First-principles data

1. alpha-quartz SiO2 (P3221), As on O's site, in its lowest form at each charge: r²SCAN (remark: not checked against measurements) relaxation volume (charge state -1, electron reservoir at the VBM) 36.7 Å3, trace of the relaxation volume tensor for q = -1, EF at the CBM 21.8 Å3, strain derivative of the defect formation energy, dE_f/dε, for biaxial tension in the (001) plane, q = -1, EF at the VBM -169 meV/%, minimum ∂E_form/∂ε over orientations, uniaxial tension along [100] with lateral relaxation, charge state -1, Fermi level at Ev -103 meV/%, max ∂E_form/∂ε for [100] uniaxial stress, tension positive, maximum taken over orientations, charge state q = -1, εF = VBM -50 meV/%
2. Σ13 (320)[001] symmetric tilt grain boundary in fluorite NiSi2: PBEsol + Landauer transport (remark: the same calculation in r2SCAN missed its lab check on pure metals' clean boundaries) areal resistance 3.14 fΩ m², mean probability of electron backscattering at the interface 64.3 %, Landauer–Büttiker conductance per unit area 0.2050 ×10¹⁵ S/m²
3. GaInO4Zn (P2/m), gallium vacancy, Ga and Zn ordered in rows, charge -2, spin 1/2, about Cs symmetry, nucleus: In with 6 O at 2.10 to 2.25 Å, 3.49 Å from the atom with the most spin: PBEsol on HSE06 geometries (remark: this charge is never the stable one; a lower, rearranged state exists; the state is in doubt; the isotropic part lacks core polarization) Fermi contact hyperfine parameter a of ¹¹⁵In -18.6 MHz, ¹¹⁵In dipolar hyperfine coupling T (A∥ = A_iso + 2T) 0.05 MHz
4. reaction Co(cyclo[C(CHCH3)CHCHCHCH])(EtCp)* → Co(EtCp)* + cyclo[C(CHCH3)CHCHCHCH]* on Al/Co-terminated CoAl(110): rev-vdW-DF2 (remark: this method missed its lab check; no saddle, as the path falls straight to the products) energy barrier of the proposed pathway from the adsorbed reactant 0.06 eV
5. Sc in place of Ga paired with Sc in place of Ga at the 180° domain wall on (10-10) in wurtzite GaN, the zigzag inversion boundary IDB*, charge 0, defect at (0.333, 0.667, 0) and (-0.667, -0.333, 0) of the non-polar parent's cell, one defect per 99 Å² of wall, wall moving held flat: r2SCAN on r2SCAN+rVV10 geometries (remark: not checked against measurements) overall migration barrier of the domain wall past the defect in the easier direction 3.527 eV, overall activation energy for the domain wall to cross the defect, harder direction 3.527 eV, domain-wall propagation barrier in the absence of the defect, at equal wall area 3.418 eV
6. monoclinic HfO2, fluorine interstitial, net spin moment: 1 μB for charge 0, 0 μB for charge -1, metastable defect configuration for charge 0: DD-r2SCAN (remark: the host also self-traps holes; such values missed their lab check) vertical optical emission energy, defect to valence band, charge -1 before capture 0.24 eV, E_abs for hole photoemission to the valence band from q = 0 (vertical) 3.44 eV
7. the reaction 2 Al(CH3)3(g) + 5 MoO2Br2(g) → Mo(s) + 4 MoOBr2(g) + 2 AlBr(g) + 6 CO(g) + 9 H2(g): RPBE//rev-vdW-DF2 (remark: this method missed its lab check, putting depositions too far uphill) ΔE_rxn (electronic) 18.76 eV, ΔG_rxn (200 °C, each gas at 1 bar) 7.87 eV, ΔG_rxn (300 °C, each gas at 1 bar) 5.99 eV, ΔG_rxn (400 °C, each gas at 1 bar) 4.10 eV
8. p(2×2) asymmetric-dimer model of clean Si(100), one impact of a neutral 50 eV Ar atom, incident at 75° from the normal, on a line that passes 0.90 Å from Si at the top and 1.96 Å from Si 0.7 Å below the top, slab at 0 K, depths below the host's highest atom, negative above it: r2SCAN molecular dynamics (remark: one trajectory, not a mean) potential energy gained by the system at time 112.8 fs 6.71 eV, potential energy gained by the system at time 153.3 fs 8.21 eV